Relaxed structures from a DFT study of Hf(CpH)Cl adsorbed on Hf/N-terminated HfN(100)

They can include metastable forms and reference structures, such as a clean host or a free molecule. Learned potentials proposed many of the starting structures, and made any amorphous part.

A slab (C5ClH6Hf41N40), relaxed in rev-vdW-DF2 with the first 40 atoms held:
93
Lattice="10.1277 0 0 0 10.1277 0 0 0 25" pbc="T T F"
N 0.01 0 6
Hf 5.074 0 6
N 3.048 1.013 6
Hf 8.112 1.013 6
Hf 1.023 2.026 6
N 6.087 2.026 6
Hf 4.061 3.038 6
N 9.125 3.038 6
N 2.035 4.051 6
Hf 7.099 4.051 6
Hf 0.01 5.064 6
N 5.074 5.064 6
Hf 3.048 6.077 6
N 8.112 6.077 6
N 1.023 7.089 6
Hf 6.087 7.089 6
N 4.061 8.102 6
Hf 9.125 8.102 6
Hf 2.035 9.115 6
N 7.099 9.115 6
Hf 0.01 0 8.265
N 5.074 0 8.265
Hf 3.048 1.013 8.265
N 8.112 1.013 8.265
N 1.023 2.026 8.265
Hf 6.087 2.026 8.265
N 4.061 3.038 8.265
Hf 9.125 3.038 8.265
Hf 2.035 4.051 8.265
N 7.099 4.051 8.265
N 0.01 5.064 8.265
Hf 5.074 5.064 8.265
N 3.048 6.077 8.265
Hf 8.112 6.077 8.265
Hf 1.023 7.089 8.265
N 6.087 7.089 8.265
Hf 4.061 8.102 8.265
N 9.125 8.102 8.265
N 2.035 9.115 8.265
Hf 7.099 9.115 8.265
Hf 8.124 1.002 10.524
Hf 1.027 1.998 10.524
Hf 4.052 3.022 10.524
Hf 7.099 4.05 10.516
Hf 0.018 5.08 10.521
Hf 3.035 6.105 10.525
Hf 6.073 7.097 10.523
Hf 9.155 8.107 10.53
Hf 5.05 10.118 10.522
N 3.046 1.008 10.551
N 6.088 2.019 10.555
N 9.13 3.042 10.559
N 2.033 4.051 10.556
N 5.066 5.06 10.556
N 8.11 6.08 10.554
N 1.027 7.09 10.567
N 4.055 8.107 10.568
Hf 2.036 9.112 10.627
N 7.1 9.113 10.561
N 0.015 10.121 10.569
Hf 6.093 2.025 12.702
Hf 9.116 3.049 12.704
Hf 2.038 4.046 12.696
Hf 5.079 5.045 12.701
Hf 8.091 6.073 12.698
Hf 7.1 9.114 12.708
N 5.094 0.005 12.797
Hf 10.075 0.037 12.81
Hf 3.067 1.066 12.797
N 1.005 2.049 12.8
N 4.074 3.066 12.815
N 7.097 4.048 12.841
N 0 5.042 12.815
N 3.061 6.05 12.791
Hf 4.133 8.063 12.807
N 9.097 8.091 12.807
N 2.041 9.115 12.832
N 8.096 1.02 12.864
Hf 0.994 7.049 12.869
N 6.101 7.08 12.863
H 0.086 6.342 15.04
Hf 2.042 9.08 14.959
C 0.904 7.021 15.341
Cl 3.099 1.162 15.446
H 2.827 5.912 15.393
C 2.083 6.349 16.079
C 0.423 8.095 16.299
H 9.525 8.443 16.382
H 1.748 5.551 16.783
C 2.61 7.567 16.837
C 1.472 8.319 17.219
H 3.534 7.55 17.413
H 1.464 9.095 17.987

A slab (C5ClH6Hf41N40), relaxed in rev-vdW-DF2 with the first 40 atoms held:
93
Lattice="10.1277 0 0 0 10.1277 0 0 0 25" pbc="T T F"
N 0.01 0 6
Hf 5.074 0 6
N 3.048 1.013 6
Hf 8.112 1.013 6
Hf 1.023 2.026 6
N 6.087 2.026 6
Hf 4.061 3.038 6
N 9.125 3.038 6
N 2.035 4.051 6
Hf 7.099 4.051 6
Hf 0.01 5.064 6
N 5.074 5.064 6
Hf 3.048 6.077 6
N 8.112 6.077 6
N 1.023 7.089 6
Hf 6.087 7.089 6
N 4.061 8.102 6
Hf 9.125 8.102 6
Hf 2.035 9.115 6
N 7.099 9.115 6
Hf 0.01 0 8.265
N 5.074 0 8.265
Hf 3.048 1.013 8.265
N 8.112 1.013 8.265
N 1.023 2.026 8.265
Hf 6.087 2.026 8.265
N 4.061 3.038 8.265
Hf 9.125 3.038 8.265
Hf 2.035 4.051 8.265
N 7.099 4.051 8.265
N 0.01 5.064 8.265
Hf 5.074 5.064 8.265
N 3.048 6.077 8.265
Hf 8.112 6.077 8.265
Hf 1.023 7.089 8.265
N 6.087 7.089 8.265
Hf 4.061 8.102 8.265
N 9.125 8.102 8.265
N 2.035 9.115 8.265
Hf 7.099 9.115 8.265
Hf 5.077 0.004 10.516
Hf 8.116 1.028 10.527
Hf 1.014 2.057 10.512
Hf 4.047 3.053 10.523
Hf 7.122 4.055 10.521
Hf 3.024 6.065 10.529
Hf 6.099 7.081 10.517
Hf 9.129 8.072 10.518
Hf 2.024 9.097 10.519
N 0.009 0.005 10.556
N 3.04 1.01 10.553
N 6.082 2.033 10.555
N 9.125 3.044 10.595
N 2.035 4.054 10.583
Hf 0.013 5.068 10.624
N 5.074 5.066 10.567
N 8.117 6.067 10.577
N 1.021 7.088 10.55
N 4.062 8.097 10.555
N 7.105 9.114 10.562
Hf 3.059 0.995 12.686
N 1.022 1.998 12.737
Hf 6.07 2.021 12.7
Hf 5.071 5.066 12.713
Hf 4.071 8.111 12.698
Hf 7.091 9.129 12.709
Hf 0.01 10.117 12.689
N 7.058 4.031 12.783
N 0.022 5.073 12.799
N 3.082 6.088 12.808
Hf 8.053 6.098 12.822
Hf 1.048 7.143 12.811
N 9.107 8.132 12.784
N 2.051 9.155 12.801
N 8.107 1.007 12.85
N 4.069 3.035 12.852
Hf 9.096 3.017 12.862
Hf 2.069 4.035 12.858
N 6.071 7.096 12.853
N 5.07 10.126 12.85
H 2.036 2.622 14.914
Hf 0.003 5.196 14.915
H 9.711 1.939 15.095
C 1.365 3.409 15.294
C 10.019 2.962 15.371
Cl 0.986 7.423 15.456
C 9.521 3.526 16.619
C 1.745 3.921 16.707
H 2.428 4.789 16.68
H 8.478 3.459 16.934
H 2.25 3.144 17.325
C 0.372 4.247 17.281
H 0.216 4.798 18.208

A slab (C5ClH6Hf41N40), relaxed in rev-vdW-DF2 with the first 40 atoms held:
93
Lattice="10.1277 0 0 0 10.1277 0 0 0 25" pbc="T T F"
N 0.01 0 6
Hf 5.074 0 6
N 3.048 1.013 6
Hf 8.112 1.013 6
Hf 1.023 2.026 6
N 6.087 2.026 6
Hf 4.061 3.038 6
N 9.125 3.038 6
N 2.035 4.051 6
Hf 7.099 4.051 6
Hf 0.01 5.064 6
N 5.074 5.064 6
Hf 3.048 6.077 6
N 8.112 6.077 6
N 1.023 7.089 6
Hf 6.087 7.089 6
N 4.061 8.102 6
Hf 9.125 8.102 6
Hf 2.035 9.115 6
N 7.099 9.115 6
Hf 0.01 0 8.265
N 5.074 0 8.265
Hf 3.048 1.013 8.265
N 8.112 1.013 8.265
N 1.023 2.026 8.265
Hf 6.087 2.026 8.265
N 4.061 3.038 8.265
Hf 9.125 3.038 8.265
Hf 2.035 4.051 8.265
N 7.099 4.051 8.265
N 0.01 5.064 8.265
Hf 5.074 5.064 8.265
N 3.048 6.077 8.265
Hf 8.112 6.077 8.265
Hf 1.023 7.089 8.265
N 6.087 7.089 8.265
Hf 4.061 8.102 8.265
N 9.125 8.102 8.265
N 2.035 9.115 8.265
Hf 7.099 9.115 8.265
Hf 5.104 0.003 10.518
Hf 0.992 2.017 10.513
Hf 4.079 3.026 10.52
Hf 7.112 4.026 10.53
Hf 10.123 5.05 10.523
Hf 3.044 6.079 10.516
Hf 6.095 7.101 10.517
Hf 9.121 8.124 10.521
Hf 2.02 9.118 10.527
N 0.005 -0.001 10.594
N 3.043 1.012 10.556
Hf 8.108 1.015 10.624
N 6.088 2.024 10.55
N 9.122 3.038 10.584
N 2.038 4.042 10.553
N 5.079 5.064 10.555
N 8.111 6.076 10.568
N 1.015 7.085 10.555
N 4.061 8.107 10.562
N 7.109 9.12 10.577
Hf 3.059 1.013 12.689
N 1.05 2.024 12.738
Hf 2.054 4.061 12.686
Hf 5.065 5.073 12.698
Hf 8.111 6.073 12.713
Hf 1.028 7.071 12.7
Hf 4.047 8.093 12.709
N 8.103 1.024 12.799
Hf 6.033 2.051 12.81
N 4.021 3.053 12.801
N 7.088 4.084 12.808
N 9.145 8.059 12.783
N 2.042 9.109 12.849
Hf 7.077 9.055 12.821
N 5.044 10.109 12.784
Hf 9.141 3.07 12.859
N 0.014 5.07 12.853
N 3.05 6.072 12.85
N 6.08 7.073 12.853
Hf 0.031 10.097 12.861
Hf 7.98 1.001 14.914
H 0.433 3.02 14.929
H 1.109 0.561 15.081
C 9.775 2.346 15.305
C 0.088 0.87 15.363
Cl 5.755 1.987 15.457
C 9.651 0.356 16.603
C 9.267 2.708 16.724
H 8.405 3.396 16.711
H 9.713 9.436 16.902
C 8.935 1.328 17.28
H 10.05 3.197 17.348
H 8.385 1.161 18.206
